Sc$_{5}$AlN$_{6}$ (P$\bar{3}$m1) was studied in LAK (remark: doubtful: it includes the strain energy of another functional's geometry), where its formation enthalpy equals -1.93 eV/atom. Within GGA-PBEsol, Nb$_{4}$RuAlC$_{2}$ (P$\bar{6}$m2) is found to have a formation enthalpy of -0.49 eV/atom. Ti$_{4}$AuSnC$_{2}$ (P$\bar{6}$m2) was studied in rVV10, where its formation enthalpy equals -0.67 eV/atom. Within r²SCAN, Ru4Al7In5 (Cm) is found to have a formation enthalpy of -0.36 eV/atom. Within PBEsol+D3(BJ), RbHI$_{2}$ (I4/mcm) is found to have a formation enthalpy of -1.24 eV/atom. IrNi$_{2}$InB (P4/mmm) was studied in GGA-PBEsol, where its formation enthalpy equals -0.20 eV/atom. YSc$_{2}$Ni$_{3}$ (P4/mmm) was studied in GGA-PBEsol, where its formation enthalpy equals -0.44 eV/atom. Within PET-OMat-S (machine-learned potential), TaCoIr2 (I-4m2) is found to have a formation enthalpy of -0.41 eV/atom.